Calculated properties

triclinic Rb3LuBrCl5 (space group P1)
functional: HSE06
energy relative to the composition-weighted average of Rb3LuCl6 and Rb3LuBr6 in their R-3 forms: -0.683 meV atom⁻¹